Task: estimate the r2SCAN result for rock salt ZnO with S on 8.33% of the anion sites (stress-free, Zn48O44S4 cell) (remark: not checked against measurements).
Answer: unit-cell dimension a 4.355 angstrom

Task: estimate the rev-vdW-DF2//r²SCAN+rVV10 result for the reaction O-H* + Hf(NEtMe)4 → O-Hf(NEtMe)3* + HNEtMe (first ligand exchange) on amorphous Ta2O5 with 4.7 OH per nm² (1.27 nm² cell) (remark: not checked against measurements; one patch of a glass that a learned potential made).
Answer: reaction energy from separated reactants to separated products -2.03 eV, reaction energy ΔE at the best site sampled, with reactants and products at infinite separation -2.19 eV, energy of the adsorbed products relative to the separated reactants, prior to desorption -2.77 eV and desorption energy E_des of the gaseous product 0.73 eV

Task: estimate the PBE0-D3(BJ)/SMD//B3LYP-D4 result for the aqueous cleavage of the Si-Ge bond of Si(GeH3)(OH)2-GeH3 (a cluster model of SiGe) by HF (6 further explicit waters, etchant at 1 mol/L, associative path) (remark: this method missed its lab check; ωB97M-V's barriers for Ge and SiGe are far above those from measured etch rates).
Answer: Gibbs free energy of activation ΔG‡ at 25 °C for the greatest climb from the reactants or any previously reached minimum 57.6 kJ/mol and log₁₀(k_TST/s⁻¹) per bond (25 °C, [etchant] = 1 M) 2.7

Task: estimate the ωB97M-V/SMD//B3LYP-D4 result for Si-O hydrolysis of SiF3-OGa(OH)2(H2O) (Ga silicate cluster) aided by H3PO4(aq) (with 3 extra explicit water molecules and 1 M etchant, via an associative route) (remark: this method missed its lab check; includes the metal's uptake of water; the metal may hold too few waters; forms with a further bridge, which can be much lower, were left out).
Answer: E_elec(RC) rel. to isolated reactants -103.0 kJ/mol, electronic energy of the first transition state (Si-O bond formation) relative to the separated reactants -73.2 kJ/mol, E_el(INT1, adduct) − E_el(separated reactants) -94.0 kJ/mol, E_el(TS2, 2 H transfers) − E_el(separated reactants) -68.8 kJ/mol, relative electronic energy of the second intermediate (adduct, separated reactants set to zero) -92.1 kJ/mol and E_el(product complex) − E_el(separated reactants) -123.3 kJ/mol

Q: What does transition-state theory on r²SCAN+rVV10 give for one Br atom on free-standing graphene with a four-atom hole (one C and its three neighbours) whose 6 rim atoms each carry one H (remark: not checked against measurements; the atom probably desorbs more easily than it passes; rough, by a factor of ten or more; no tunnelling)?
A: The decimal logarithm of the 25 °C crossing rate in s⁻¹ over the through-sheet barrier from the as-landed state is -25.6, the log10 of the attempt frequency in s⁻¹ for penetrating the sheet from the landing site, 25 °C is 11.1, the decimal logarithm of the 400 °C crossing rate in s⁻¹ over the through-sheet barrier from the as-landed state is -5.1 and the log10 of the attempt frequency in s⁻¹ for penetrating the sheet from the landing site, 400 °C is 11.1.

Task: estimate the LDA + Kubo-Greenwood on PBEsol geometries result for randomly distributed substitutional Si on Al sites in AlRh (space group No. 221) (6.1 defects per 100 lattice sites, i.e. 12% of the Al sublattice, static lattice, directionally averaged) (remark: the extrapolation to zero broadening is over 20% unsure).
Answer: residual electrical resistivity 9.6 μΩ-cm and specific residual resistivity of the defects ρ_0/c 1.6 μΩ cm per % of sites

Task: estimate the RPBE//r²SCAN+rVV10 result for a rearranged form of bare C54-TiSi2(001), after adsorbing 5.1 Br per nm² (1.57 nm² surface cell) (remark: a rebuilt layer, which a real surface needn't reach).
Answer: vacuum level relative to the Fermi level 5.42 eV and work function shift with respect to the unmodified surface 1.12 eV

Task: estimate the r²SCAN ΔSCF on r²SCAN+rVV10 geometries result for a surface O atom (bonded to 3 Ir, and to Mo of the adsorbate; 0.1 Å below the adsorbate-free surface's top heavy atom) beside intact adsorbed MoOCl4 on Ir(111), with a quarter layer of O in fcc hollows (2×2) (coverage 0.98 per nm²) (remark: its lab check passed, but had no case like this; at best metastable, as a reacted form is lower).
Answer: binding energy of the O 1s photoemission line (zero at the Fermi level, calibrated using one measured line) 531.03 eV

Task: estimate the TASK result for an O vacancy near the interface of amorphous Al2O3 on monolayer MoS2 (1.5 Å into the amorphous Al2O3 from interface 1, at a site bonded to 3 Al) (remark: one site in one model; includes a wider rearrangement of the stack; not converged with the cell's size; a charge may be bound only by the small cell; a lower structure may be missing; the same calculation in HSE06 missed its lab check).
Answer: U_eff (q = +1) -2.18 eV

Task: estimate the r2SCAN result for an In atom (with a share of the trapped electrons; neighbours O at 2.14, 2.20, 2.23 and 2.23 Å; nearest metal Zn at 2.58 Å; 1.97 Å from the defect) at an O vacancy with one H 3.0 Å away (charge -1; as H on metal; the missing O was bonded to 1 In, 1 Ga and 1 Zn; the metals nearest to the vacant site are Zn at 1.6 Å, In at 2.0 Å, Ga at 2.5 Å, Zn at 3.1 Å and Zn at 3.5 Å) in amorphous InGaZnO4 (cooled at 270 K/ps) (remark: not checked against measurements; a learned potential made the glass; it may ionize in a larger cell; metals trap two of the electrons, and in HSE06 such forms are almost never as stable as charge +1; includes a lasting rearrangement of the glass; without the cell's charged background, about 0.2 eV higher per unit of positive charge; with the core hole its sign may differ).
Answer: In 1s binding energy shift in the initial-state approximation, relative to the In mean in the pristine film -0.25 eV and initial-state indium 1s core-electron binding energy minus that of the same atom without the defect 0.10 eV

Q: What does r²SCAN ΔSCF on r²SCAN+rVV10 geometries give for a C atom (in C10H24N3W; bonded to N and 3 C; one of 2 alike) of reacted W(NtBu)2(NMe2)2 (split into C10H24N3W (on Al and N) and C2H6N (on Al)) on bare AlN(10-10) (coverage 0.59 per nm²) (remark: not checked against measurements; other products may be lower)?
A: The core-level C 1s binding-energy shift (relative to C bonded to N and 3 C in gaseous W(NtBu)2(NMe2)2) is 0.26 eV, the initial-state part of the C 1s shift (relative to C bonded to N and 3 C in gaseous W(NtBu)2(NMe2)2) is 1.28 eV and the final-state (screening) part of the C 1s shift (relative to C bonded to N and 3 C in gaseous W(NtBu)2(NMe2)2) is -1.02 eV.

Task: estimate the harmonic transition-state theory on optB88-vdW//rev-vdW-DF2 result for the reaction MoCl4* → MoCl3* + Cl* on Si-terminated Mo5Si3(110) (remark: the same calculation in rev-vdW-DF2 missed its lab check on barriers; a bond is so stretched that an adsorbate may be little more than its pieces; the path may not begin at the reactant's pose; it probably has a faster way to split).
Answer: decadic logarithm of the forward rate coefficient in s⁻¹ at 200 °C 12.6, decadic logarithm of the forward rate coefficient in s⁻¹ at 300 °C 12.6 and decadic logarithm of the forward rate coefficient in s⁻¹ at 400 °C 12.6

Q: What does optB88-vdW//rev-vdW-DF2 give for an adlayer of HfCp on Hf/N-terminated HfN(100) (surface cell area 1.54 nm²) (remark: not checked against measurements; lies above a mixture of thinner and denser layers in rev-vdW-DF2)?
A: The average formation energy per adsorbate at a coverage of 1.3 nm⁻², relative to bulk Hf and gas-phase CH4 and H2 is 4.49 eV, the average formation energy per adsorbate at a coverage of 1.9 nm⁻², relative to bulk Hf and gas-phase CH4 and H2 is 4.19 eV and the average formation energy per adsorbate at a coverage of 3.2 nm⁻², relative to bulk Hf and gas-phase CH4 and H2 is 4.08 eV.

Q: What does DD-PBE0 on r²SCAN geometries give for an extra Ag atom in amorphous HfO2 (mean over cells' lowest sites) (remark: not checked against measurements; a learned potential made the glass; an electronic state is unsure)?
A: The transition level (1+/1-) above E_v is 4.27 eV.

Task: estimate the r²SCAN+rVV10 result for a gain peak (mostly the Si-H stretch of SiH bonded to two Ge and Si) in the infrared difference spectrum (after less before, reacting groups only, field normal to the surface, 20 cm-1 line width) of the step SiH3CH3(g) → SiH2CH3* + H* (at the two atoms of one dimer (bare Si and bare Si)) on clean Si0.25Ge0.75(001)-2×1 slab (cell area 2.5 nm²) (remark: the product may have lower forms).
Answer: ω_harm 2149 cm^-1

Task: estimate the r2SCAN result for an isolated 1.17 nm thick (001) slab of MoSi2 (space group No. 139) (9-atomic-layer slab, both surfaces Si-terminated, unrelaxed spacing of 1.29 Å to the subsurface Mo layer, ordered N adlayer (9.7 atoms/nm²) on the top surface, T = 300 K, transport along [110]) (remark: not checked against measurements).
Answer: G_ball/W 6.19 G₀/nm, Sharvin conductance per unit area 0.409 ×10¹⁵ S/m², ratio of ballistic conductance per cross-sectional area to that of the bulk 3.63, conductivity relative to bulk at the same constant relaxation time 2.70 and ballistic conductance normalised by that of the bare film for the same transport direction 1.79

Task: estimate the r²SCAN-D4/SMD//B3LYP-D4 result for the aqueous cleavage of the Si-O bond of Si(OH)2-O in the ring Si(OH)2O(SiH2O)2 (a cluster model of strained SiO2) by two HF (associative alternative to the most favorable pathway found, 1 M etchant as a preformed complex, 3 added explicit waters) (remark: this method missed its lab check).
Answer: Gibbs free energy of activation ΔG‡ at 25 °C for the greatest climb from the reactants or any previously reached minimum 50.2 kJ/mol

Task: estimate the PBEsol on r²SCAN geometries result for Cd migration by the vacancy mechanism in Nb2N (space group P-31m) (on Nb's site, paired with a vacancy of Nb, rich limits set by the pure elements or spontaneous vacancies, ignoring other compounds) (remark: the same calculation in r2SCAN missed its lab check; diffusion in real samples may be far faster).
Answer: Nb-rich activation energy for diffusion via equilibrium vacancies 6.26 eV and N-rich activation energy for diffusion via equilibrium vacancies 4.65 eV

Q: What does HSE06 give for Si on Hf's site next to interstitial H in HfO2 (space group Pca21) (charge 0, spin 1/2, about C1 symmetry, nucleus: O with 1 Si at 1.64 Å and 2 Hf at 2.12 to 2.23 Å, 1.64 Å from the atom with the most spin) (remark: this charge is never the stable one; the electron may be partly the host's own)?
A: The ¹⁷O A-tensor eigenvalue of smallest magnitude is -19.8 MHz, the principal component of A(¹⁷O) with the second-largest magnitude is -20.3 MHz, the ¹⁷O HFC principal value A_ii (greatest in magnitude) is -37.0 MHz and the core spin-polarisation contribution to A_iso(¹⁷O) is 3.83 MHz.

Q: What does PBEsol give for adsorbed atomic Br on the (111) surface of Cu (space group Fm-3m) (unreconstructed, with the A step (close-packed, with a square microfacet), on the vicinal (557) surface with terraces 12.4 Å wide, one Br per 7.6 Å of step, with Br at the step, in an hcp hollow, bonded to 2 Cu of the terrace and 1 Cu of the step's foot)?
A: The vertical distance above the unrelaxed step edge is 0.00 angstrom, the lateral offset from the unrelaxed step edge toward the lower terrace is 2.96 angstrom and the minimum Br-Cu distance is 2.52 angstrom.

Q: What does r2SCAN give for interstitial Ir in H-free amorphous SiOC at 9% C (q = +3, ensemble mean over amorphous models, lowest-energy site in each) (remark: the glass is a bond-switching model)?
A: The net atomic charge of Ir from Bader analysis is -0.16 e and the net spin magnetization is 0.0 μ_B.

Q: What does HISS give for interstitial F in bixbyite In2O3 (space group Ia-3) (net spin 1 μB at charge 0 and 0 μB at charge -1) (remark: one vibration describes it poorly; the host also self-traps holes; from an extrapolated curve; such barriers missed their lab check, and real ones can be far lower)?
A: The classical barrier to hole trapping by the defect in charge state -1, from configuration-coordinate curves is 0.00 eV and the Marcus barrier for hole capture in charge state -1 is 0.00 eV.

Task: estimate the LAK on r²SCAN geometries result for an O atom (bonded to 1 In, 1 Ga and 2 Zn; 3.47 Å from the defect) (the higher in coupling of 2 such) at an O vacancy with one H 3.6 Å away (charge -1; as H on metal; the missing O was bonded to 4 Zn; the metals nearest to the vacant site are Zn at 1.6 Å, In at 1.6 Å, Zn at 1.9 Å, Zn at 3.3 Å and Zn at 3.5 Å) in amorphous In-Ga-Zn oxide (In:Ga:Zn = 1:3:6) (remark: such values missed their lab check; a learned potential made the glass; metals trap two of the electrons, and in HSE06 such forms are almost never as stable as charge +1; the sign means little, as η is near 1).
Answer: ¹⁷O quadrupolar coupling constant C_Q 2.87 MHz

Q: What does HSE06 on r²SCAN geometries give for an O atom (bonded to 1 In and 3 Zn; to 1 In and 2 Zn without the defect; 3.52 Å from the defect) at an O vacancy (charge +2; the missing O was bonded to 2 In and 2 Zn; nearest metals In at 2.4 Å, In at 2.4 Å, Zn at 2.5 Å, Zn at 2.5 Å and Zn at 2.8 Å) in amorphous In-Zn oxide (In:Zn = 1:2) (remark: such values missed their lab check; a learned potential made the glass; includes a lasting rearrangement of the glass)?
A: The ¹⁷O quadrupolar coupling constant C_Q is 4.24 MHz.

Q: What does ωB97X-D3(BJ) give for the activated complex of the insertion Sn(CH3)4(g) + SiHCl(g) → Sn(SiHClCH3)(CH3)3(g) (singlet PES)?
A: The imag. freq. (abs. value) is 283 cm^-1 and the sum of Hirshfeld charges on the atoms of the first reactant is 0.17 e.

Task: estimate the optB86b-vdW on r²SCAN geometries result for substitutional iron on the nickel site in Ni2Si (space group No. 62) (most stable of the symmetry-inequivalent sites) (remark: not checked against measurements).
Answer: heat of solution of iron (references: bulk Fe and bulk Ni) 0.42 eV

Q: What does r2SCAN give for Zn at the Σ3 (110) twist grain boundary in bcc Mo (substituting for Mo, 4.75 solute atoms per nm²)?
A: The minimum Zn-Mo distance is 2.67 angstrom, the closest Zn-Zn approach is 2.73 angstrom, the Bader charge of the Zn solute is -0.16 e and the expansion normal to the boundary relative to the clean boundary is -0.06 angstrom.

Q: What does r²SCAN+rVV10 give for a 5-atom cobalt nucleus on the clean distorted cubic TaN(100) surface (minimum-energy configuration found, non-reacted with the surface) (remark: this method missed its lab check; the intact adatom is only metastable; the slab's magnetism may be an artefact; a soft, vacancy-free slab, unlike the real crystal)?
A: The cluster binding energy per atom vs. separated adatoms on the surface (positive = bound) is 0.80 eV and the energy to remove one atom from the cluster as an isolated adatom is 1.35 eV.

Task: estimate the r²SCAN on HSE06 geometries result for the nitrogen-germanium pair (N(O)–Ge(La)) in A-type La2O3 (charge +3, spin 1/2, on the O site with 4 La at a mean 2.39 Å, about C1 symmetry, nucleus: La with 7 O at 2.30 to 2.82 Å, 3.64 Å from the atom with the most spin).
Answer: integrated spin magnetization in the atom's Voronoi volume 0.004 electrons

Q: What does r²SCAN with HSE06 band edges give for Sr on Al's site in InAl7N8 (space group Cm) (an ordered alloy, on the 2a site with 4 N neighbours at a mean 1.91 Å) (remark: a further charge may be stable; this method missed its lab check)?
A: The most positive stable charge is 0.00 e and the lowest stable charge state is -1 e.

Task: estimate the RPBE on r²SCAN geometries result for interstitial gold (Au(i)) diffusion in CHf (space group No. 225) (remark: not checked against measurements).
Answer: migration barrier in all three dimensions 3.18 eV, formation energy of the highest transition state for Au migration, referenced to bulk Au 10.67 eV, energy cost of the true interstitial over the most stable form, where it replaces a host atom on its site 2.42 eV and E_m for the direct interstitial mechanism, solute never residing on a host site 0.76 eV

Q: What does r2SCAN give for polar orthorhombic HfO2 (space group 29) with cation-site Pr at 6.25% and compensating O vacancies on 1.56% of the O sublattice (zero pressure, single Hf30Pr2O63 SQS realization, uniform (no nucleation or domain walls) switching via Pbcm with through-plane O displacement past the cations) (remark: not checked against measurements)?
A: The transition-state energy for polarization switching, relative to the initial polar state is 165.0 meV per formula unit, the energy difference between the reversed and initial states at fixed dopant positions is 5.6 meV per formula unit and the c-axis spontaneous polarization, half the polarization change on switching is 67.8 μC/cm2.